Simulation summary

Compound & Symmetry & Case & Method & Remark & Density of states within about 0.2 eV of the Fermi level [states/eV per atom] \\
\hline
AlGa & P4/mmm, #123 & external pressure of 8 GPa & rVV10 & doubtful & 0.358 \\